Calculated properties

Mg1 N2 Si1(112̄0) surface (space group R3̄m), 4.2 Å thick / PBE / CBM depth below vacuum 3.63 eV
β-Sn3N4 (space group P63/m), (0001) surface, 6.9 Å film / PBEsol (remark: doubtful: the cells may differ in a second way, such as a distortion that only some of them made, so their differences needn't come from the stated change) / CBM depth below vacuum 5.07 eV
paraguanajuatite (Bi₂Se₃), 2D form, 2-layer stack / PBE+D3(BJ) / CBM depth below vacuum 5.09 eV
ordered GaP₀.₅As₀.₅(100) surface (space group P4̄m2), 5.9 Å thick / PBEsol / CBM depth below vacuum 4.97 eV
In2GaP2As (space group Imm2), (100) surface, 6.2 Å film / PBE / CBM depth below vacuum 4.54 eV
ordered AlTe₀.₅Se₀.₅ (space group R3m), 2D form, number of layers: 1 / PBE+D3(BJ) (remark: doubtful) / CBM depth below vacuum 3.59 eV
I2 S1 Sb2 Se1 (space group Pmc2₁), 2D form, number of layers: 1 / HSE06@PBE / CBM depth below vacuum 4.12 eV
WMoS2Se2 (space group Pm), sheet, 1 layer / PBE0@PBE / CBM depth below vacuum 3.07 eV
Ba1 O6 Sr1 Zr2(100) surface (space group I4̄2m), 8.8 Å thick / PBE / CBM depth below vacuum 2.15 eV
ordered Si₀.₅Ge₀.₅(001) surface (space group Pnma), d_slab = 3.4 Å, hydrogen termination / rev-vdW-DF2 / CBM depth below vacuum 3.51 eV
Al1 N3 Sc2(100) surface (space group C2/m), 13.8 Å thick / LDA / CBM depth below vacuum 3.93 eV
As1 Bi1 Ga1 In1(112̄0) surface (space group R3m), 6.6 Å thick / PBE / CBM depth below vacuum 4.13 eV